{"compound": "TiFeIrGa", "space_group": "F-43m", "system": "Pd substituting for Ir, 1 in 8", "method": "SCAN+rVV10", "remark": "doubtful", "net spin magnetisation per cell [μ_B]": 1.094, "largest atomic spin magnetic moment [μ_B]": 0.816}
{"compound": "orthorhombic BaMg2S3", "space_group": "Immm", "system": "neutral V_Mg defect, 30-atom simulation cell", "method": "r2SCAN+D3(BJ)-ATM", "net spin magnetisation per cell [μ_B]": 1.926, "largest atomic spin magnetic moment [μ_B]": 0.317}
{"compound": "Li4CuNBr2", "space_group": "Immm", "system": "Te substituting for Br, 1 in 10", "method": "r2SCAN+D3(BJ)", "net spin magnetisation per cell [μ_B]": 1, "largest atomic spin magnetic moment [μ_B]": 0.117}
{"compound": "tetragonal Cs5CuO2Te", "space_group": "P4/mmm", "system": "Cd_Cu defect, 1 in every 4 substituted", "method": "PBE0", "remark": "doubtful", "net spin magnetisation per cell [μ_B]": 1}
{"compound": "BaV3O8", "space_group": "P21/m", "system": "S substituting for O (site 3 of 6), 1 in 32", "method": "DFT-LDA", "net spin magnetisation per cell [μ_B]": 4, "largest atomic spin magnetic moment [μ_B]": 0.799}
{"compound": "AlNbO4", "space_group": "F-43m", "system": "N substituting for O, 1 in 16", "method": "MS-PBEl", "net spin magnetisation per cell [μ_B]": 1}
{"compound": "tetragonal La3Ni2N3P2", "space_group": "I4/mmm", "system": "neutral V_N defect (next to 6 La), 50-atom simulation cell", "method": "HSE06 hybrid DFT", "net spin magnetisation per cell [μ_B]": 1.035, "largest atomic spin magnetic moment [μ_B]": 0.034}
{"compound": "monoclinic Li3TaO4 (trilithium tantalate)", "space_group": "P2/c", "system": "P_O defect (5-fold site), 1 in every 16 substituted", "method": "DFT (PBEsol)", "remark": "doubtful", "net spin magnetisation per cell [μ_B]": 0.996, "largest atomic spin magnetic moment [μ_B]": 0.301}
{"compound": "orthorhombic Cd6STe5", "space_group": "C222", "system": "Sb_Te defect (site 1 of 3), 1 in every 20 substituted", "method": "B3LYP", "net spin magnetisation per cell [μ_B]": 1, "largest atomic spin magnetic moment [μ_B]": 0.269}
{"compound": "cubic Be3ZnSe4", "space_group": "P-43m", "system": "Ag_Zn defect, 1 in every 8 substituted", "method": "r2SCAN+D3(BJ)", "net spin magnetisation per cell [μ_B]": 0.992, "largest atomic spin magnetic moment [μ_B]": 0.135}
{"compound": "CeRhIn5", "space_group": "P4/mmm", "system": "Co substituting for Rh, 1 in 4", "method": "DFT (PBEsol)", "net spin magnetisation per cell [μ_B]": 2.777, "largest atomic spin magnetic moment [μ_B]": 0.572, "density of states N(E) averaged over approximately EF ± 0.4 eV [states/eV per atom]": 1.203, "spin polarization near the Fermi level [%]": 37.93}
{"compound": "orthorhombic lanthanum gallium oxide", "space_group": "Pnma", "system": "C_O defect (site 1 of 2), 1 in every 24 substituted", "method": "PBEsol+D3(BJ)", "net spin magnetisation per cell [μ_B]": 2, "largest atomic spin magnetic moment [μ_B]": 1.444}
{"compound": "orthorhombic SrAl2O4 (strontium monoaluminate)", "space_group": "Ama2", "system": "N_O defect (site 1 of 3), with 3.12% nitrogen", "method": "DFT (PBEsol)", "net spin magnetisation per cell [μ_B]": 1, "largest atomic spin magnetic moment [μ_B]": 0.558}
{"compound": "tetragonal Ag2ZnSnS4 (AZTS)", "space_group": "I-42m", "system": "Se_Ag defect, 1 in every 10 substituted", "method": "r2SCAN+D3(BJ)", "remark": "doubtful: the moment doesn't fit the electron count, so bands are partly filled on this k-mesh", "net spin magnetisation per cell [μ_B]": 0.750, "largest atomic spin magnetic moment [μ_B]": 0.136}
{"compound": "orthorhombic Mg3CdO4", "space_group": "Cmmm", "system": "N_O defect (next to 1 Cd and 5 Mg), 1 in every 16 substituted", "method": "r2SCAN meta-GGA", "net spin magnetisation per cell [μ_B]": 1, "largest atomic spin magnetic moment [μ_B]": 0.573}
{"compound": "orthorhombic AgMnTiS4", "space_group": "Imma", "system": "neutral S_Ag defect, 28-atom simulation cell", "method": "HSEsol", "net spin magnetisation per cell [μ_B]": 0.911, "largest atomic spin magnetic moment [μ_B]": 3.744}